MoOCl4* → MoCl4* + O* on Mo(321) precovered with 5.4 Si/nm², slab area 1.11 × 10⁻¹⁴ cm² per cell
functional: rev-vdW-DF2
remark: the barrier may be too high, as the path starts above the reactants' lowest state; further bonds break past the saddle
Mo-O distance in the transition state (breaking bond): 3.13 Å
magnitude of the transition state's imaginary frequency (rigid slab): 27 cm-1
net Bader charge on the adsorbate in the transition state: -2.37 e
zero-point correction to the forward barrier: -0.03 eV